A (100) slab of perovskite YRuO3 (5.8 Å film) was studied in vdW-DF-C09 (remark: doubtful: it includes the strain energy of another functional's geometry), where its surface energy equals 1.92 J/m2.